Calculated properties

At the r²SCAN level, Mn2PI (space group R-3m) shows a total magnetic moment per atom of 0.00 μB/atom.
According to GGA-PBEsol, Cs2S3 (space group Cmc21) has a hole effective mass (harmonic mean over directions) of 3.022 m_e.
At the r²SCAN level, RuSi2 (space group Fm-3m) (on the lattice of NiSi2) (remark: without LO-TO splitting) shows a highest phonon wavenumber at q = 0 (without LO–TO splitting) of 370 cm⁻¹.
At the rVV10 level, VHf3S8 (space group P-3m1) (+2% (0001) biaxial strain) shows an out-of-plane strain ε_⊥ for the (0001) orientation of -1.298 %.
According to PET-MAD-S 1.6+D3(BJ) (machine-learned potential), MoW3S8 (space group P-6m2) has a cell volume per atom of 17.9 A^3/atom.
According to r²SCAN, B4N3P (space group Cm) has a cell volume per atom of 7.3 A^3/atom.
According to GW (G0W0@PBE), GaBN2 (space group R3m) (at 20 GPa) has a theoretical minimum vertical band gap of 5.205 eV.
According to LDA, Cu5AgCl6 (space group P3m1) (uniaxially strained by -1.5% along [11-20]) has a cell volume per atom of 18.5 A^3/atom.
At the GGA-PBE level, MnLaAs (space group Amm2) shows a total magnetic moment per atom of 0.00 μB/atom.
According to PW91, Ti2SiGe (space group Pmma) has an average DOS within approximately ±0.2 eV of the Fermi level of 0.460 states/eV per atom.
According to r²SCAN, ScLuAl2O6 (space group P-3m1) (on the lattice of YLuAl2O6) has a theoretical minimum vertical band gap of 4.628 eV.
According to PBE0@PBE, BeO (space group F-43m) (+0.8% biaxial strain in the (111) plane) has a theoretical minimum vertical band gap of 9.741 eV. When unstrained BeO (bromellite, P63mc) is measured, the band gap is 10.2 eV.
According to SevenNet-l3i5 (machine-learned potential), Cu3Pd3CoMn (space group P-4m2) has a bulk elastic modulus of 145 GPa.
At the MACE-MPA-0 (machine-learned potential) level, cubic Y2O3 (+2.4% (001) biaxial strain) shows a strain-induced change in total energy of 11.39 meV/atom and an average in-plane normal stress (+ tensile, − compressive) of 4.866 GPa.
At the GGA-PBE level, Mg2AsBr (space group R3m) (at 8 GPa) (remark: without LO-TO splitting) shows a highest phonon wavenumber at q = 0 (without LO–TO splitting) of 374 cm⁻¹.
At the LAK level, AlInCo4B4 (space group Cmmm) shows an average DOS within approximately ±0.2 eV of the Fermi level of 0.524 states/eV per atom.